Computed values

According to r²SCAN+rVV10, F-43m ZnSe(110)/Pnma CsPbBr3(010), fit 2 has a W_sep of 0.467 J/m2, a shortest nearest-neighbor distance across the interface of 2.46 Å and an interface dipole (ID) of 0.277 eV.
At the r²SCAN+rVV10 level, P4/nmm BiOI(001)/P4/nmm NdSF(001) shows a W_sep of 0.432 J/m2, a shortest nearest-neighbor distance across the interface of 3.64 Å and an interface dipole (ID) of -0.892 eV.
At the r²SCAN+rVV10 level, I4/mmm Ba3In2O6(001) on F-43m CdS(100) shows a W_sep of 0.852 J/m2, a shortest nearest-neighbor distance across the interface of 2.20 Å and an interface dipole (ID) of -1.54 eV.
According to r²SCAN+rVV10, Fm-3m CaSe(100)/Cmc2_1 Ag2GeS3(110) has a W_sep of 0.541 J/m2, a shortest nearest-neighbor distance across the interface of 2.50 Å and an interface dipole (ID) of -1.66 eV.
At the r²SCAN+rVV10 level, Pm-3m TbMg(110)/P4_2/mnm ZnF2(110) (remark: this method failed a lab check: work of separation) shows a W_sep of 3.15 J/m2.
According to r²SCAN+rVV10, I4/mcm CuAl2(211)/F-43m AlSb(110) (remark: this method failed a lab check: work of separation) has a W_sep of 1.18 J/m2.
According to r²SCAN+rVV10, P63mc AlN(11-20) on Pna21 CdP2(100) has a W_sep of 0.961 J/m2, a shortest nearest-neighbor distance across the interface of 2.35 Å and an interface dipole (ID) of 0.223 eV.
According to r²SCAN+rVV10, P4_2/mnm RuO2(100)/Fm-3m CoSi2(110), fit 2 has a W_sep of 3.44 J/m2, a shortest nearest-neighbor distance across the interface of 1.72 Å and a ΔΦ (RuO2 relative to CoSi2) of 0.779 eV.
According to r²SCAN+rVV10, Fm-3m BaF2(110)/R-3m RbTmS2(10-14) has a W_sep of 0.700 J/m2, a shortest nearest-neighbor distance across the interface of 2.28 Å and an interface dipole (ID) of -2.20 eV.
According to r²SCAN+rVV10, P63/mmc NiSb(10-10) on P21/c HfO2(10-1), fit 2 (remark: this method failed a lab check: work of separation) has a W_sep of 0.686 J/m2.
At the r²SCAN+rVV10 level, C2/m SrBi2O4(100)/F-43m SiC(110) shows a W_sep of 1.46 J/m2, a shortest nearest-neighbor distance across the interface of 1.63 Å and an interface dipole (ID) of -2.21 eV.
According to r²SCAN+rVV10, P-43m Cu3NbSe4(110)/I-42d CuBSe2(101) has a W_sep of 0.753 J/m2, a shortest nearest-neighbor distance across the interface of 2.24 Å and an interface dipole (ID) of -0.325 eV.